First-principles data

r2SCAN+rVV10 run on Th(SO4)2·9H2O [P2_1/m] finished: occupation n_3p per S atom = 1.2, occupied S 3p band centre relative to the VBM = -5.73 eV, occupation n_2p per O atom = 4.9, occupied O 2p band centre relative to the VBM = -2.94 eV
DFT-r2SCAN run on Cu4Au3 [I4/mmm] finished: occupation n_3d per Cu atom = 9.8, normalized first moment of the occupied Cu 3d projected density of states about E_F = -2.69 eV, occupation n_5d per Au atom = 9.8, normalized first moment of the occupied Au 5d projected density of states about E_F = -4.65 eV
DFT-r2SCAN run on Nb4FeBi2 [I4/mcm] finished: occupation n_4d per Nb atom = 4.3, normalized first moment of the occupied Nb 4d projected density of states about E_F = -2.30 eV, occupation n_3d per Fe atom = 6.6, normalized first moment of the occupied Fe 3d projected density of states about E_F = -3.06 eV, occupation n_6s per Bi atom = 1.6, normalized first moment of the occupied Bi 6s projected density of states about E_F = -11.72 eV
r2SCAN+U run on VOF [C2] finished: occupation n_3d per V atom = 3.1, occupied V 3d band centre relative to the VBM = -2.49 eV, occupation n_2p per O atom = 5.0, occupied O 2p band centre relative to the VBM = -4.27 eV, occupation n_2p per F atom = 5.6, occupied F 2p band centre relative to the VBM = -6.55 eV